Simulation summary

Q: What does r2SCAN+rVV10 give for SrAg₂Zn(112̄0) surface [R3m, no. 160] (9.1 Å film)?
A: The surface formation energy is 0.93 J/m^2.

Q: What does r2SCAN+rVV10 give for SrCaCu₂P₂(112̄0) surface [P3̄m1, no. 164] (6.0 Å film)?
A: The surface formation energy is 1.32 J/m^2.

Q: What does AM05 give for MgHgS₂(010) surface [Pna2₁, no. 33] (4.1 Å film) (remark: doubtful: it includes the strain energy of another functional's geometry)?
A: The surface formation energy is 0.34 J/m^2.

Q: What does r2SCAN meta-GGA give for YCoSi(100) surface [P4/nmm, no. 129] (3.9 Å film)?
A: The surface formation energy is 1.80 J/m^2.

Task: estimate the optB88-vdW result for Mg₄Zn₃(0001) surface [P6₃/m, no. 176] (9.2 Å film) (remark: doubtful: it includes the strain energy of another functional's geometry).
Answer: surface formation energy 0.81 J/m^2

Task: estimate the DFT (PBEsol) result for Mg₂LaAu₄Zn(101̄0) surface [R3̄m, no. 166] (6.5 Å film).
Answer: surface formation energy 1.09 J/m^2

Q: What does r2SCAN+rVV10 give for the (11-20) surface of K4NaAt5 [R-3m] (7.5 Å film)?
A: The surface formation energy is 0.26 J/m^2.

Task: estimate the r2SCAN meta-GGA result for the (010) surface of VPd11 [Cmmm] (11.6 Å film).
Answer: surface formation energy 1.69 J/m^2

Q: What does HSE06 hybrid DFT give for Cs₂NiH₄(100) surface [I4/mmm, no. 139] (9.1 Å film)?
A: The surface formation energy is 0.20 J/m^2.

Task: estimate the TM result for the (101) surface of Ba2Cu3BiO6 [P4/mmm] (11.0 Å film) (remark: doubtful: it includes the strain energy of another functional's geometry).
Answer: surface formation energy 0.91 J/m^2

Task: estimate the r2SCAN meta-GGA result for CoPt₂(001) surface [Cmcm, no. 63] (9.5 Å film) (remark: doubtful: it includes the strain energy of another functional's geometry).
Answer: surface formation energy 2.12 J/m^2

Task: estimate the BEEF-vdW result for CdHgSSe(100) surface [Pmn2₁, no. 31] (6.3 Å film) (remark: doubtful: it includes the strain energy of another functional's geometry).
Answer: surface formation energy 0.26 J/m^2

Task: estimate the BEEF-vdW result for RuBiO₄(001) surface [P2₁/c, no. 14] (11.0 Å film) (remark: doubtful: it includes the strain energy of another functional's geometry).
Answer: surface formation energy 0.56 J/m^2

Task: estimate the HSEsol result for Ru₃Rh(100) surface [Imm2, no. 44] (5.4 Å film) (remark: doubtful: it includes the strain energy of another functional's geometry).
Answer: surface formation energy 3.72 J/m^2

Q: What does r2SCAN meta-GGA give for Ge₅Si₄C(112̄0) surface [R3m, no. 160] (5.7 Å film)?
A: The surface formation energy is 0.91 J/m^2.

Task: estimate the PET-OMat-S (machine-learned potential) result for the (11-20) surface of Zr4CN3 [P-3m1] (6.4 Å film).
Answer: surface formation energy 2.10 J/m^2

Q: What does HSE06 hybrid DFT give for Tl₃ClBr₂(010) surface [Immm, no. 71] (13.0 Å film)?
A: The surface formation energy is 0.05 J/m^2.

Task: estimate the DFT-LDA result for YCu₄(001) surface [I4/mmm, no. 139] (6.7 Å film) (remark: doubtful: it includes the strain energy of another functional's geometry).
Answer: surface formation energy 1.68 J/m^2

Task: estimate the DFT-LDA result for the (110) surface of Y5Au4Al [P4/mmm] (10.1 Å film).
Answer: surface formation energy 1.40 J/m^2

Task: estimate the HSE06 hybrid DFT result for V₅Al₃(100) surface [I4̄m2, no. 119] (9.2 Å film) (remark: doubtful: it includes the strain energy of another functional's geometry).
Answer: surface formation energy 2.51 J/m^2

Task: estimate the HSE06 hybrid DFT result for La₂NiSn₄(010) surface [Amm2, no. 38] (11.3 Å film) (remark: doubtful: it includes the strain energy of another functional's geometry).
Answer: surface formation energy 1.14 J/m^2

Task: estimate the HSE12 result for monoclinic ZnAs₂(001) surface (11.7 Å film) (remark: doubtful: it includes the strain energy of another functional's geometry).
Answer: surface formation energy 0.66 J/m^2

Task: estimate the HSE06 hybrid DFT result for NbAu₄(110) surface [I4/m, no. 87] (13.5 Å film) (remark: doubtful: it includes the strain energy of another functional's geometry).
Answer: surface formation energy 1.12 J/m^2

Q: What does MACE-MPA-0 (machine-learned potential) give for YPd₃Au₄(100) surface [I4/mmm, no. 139] (6.1 Å film)?
A: The surface formation energy is 1.09 J/m^2.

Task: estimate the r2SCAN meta-GGA result for rutile VO₂(110) surface [P4₂/mnm, no. 136] (9.6 Å film).
Answer: surface formation energy 0.56 J/m^2

Q: What does SCAN+rVV10 give for MgCo₂B₂(100) surface [I4/mmm, no. 139] (3.4 Å film) (remark: doubtful: it includes the strain energy of another functional's geometry)?
A: The surface formation energy is 2.77 J/m^2.

Q: What does MACE-MPA-0 (machine-learned potential) give for GaO(010) surface [Immm, no. 71] (9.9 Å film)?
A: The surface formation energy is 0.52 J/m^2.

Q: What does DFT (PBEsol) give for BiSF(112̄0) surface [P6₃mc, no. 186] (8.1 Å film)?
A: The surface formation energy is 0.44 J/m^2.

Task: estimate the DFT-LDA result for Si₇C(100) surface [I4̄2m, no. 121] (7.8 Å film) (remark: doubtful: it includes the strain energy of another functional's geometry).
Answer: surface formation energy 1.81 J/m^2

Q: What does PET-OMAD-S (machine-learned potential) give for ZrNiGe(001) surface [Pnma, no. 62] (10.9 Å film)?
A: The surface formation energy is 2.36 J/m^2.

Task: estimate the DFT-LDA result for the (100) surface of HfRhPtIn [I-4m2] (8.4 Å film) (remark: doubtful: it includes the strain energy of another functional's geometry).
Answer: surface formation energy 2.12 J/m^2

Q: What does HSE06 hybrid DFT give for BiIn₃S₆(010) surface [P2₁/m, no. 11] (5.8 Å film) (remark: doubtful: it includes the strain energy of another functional's geometry)?
A: The surface formation energy is 0.59 J/m^2.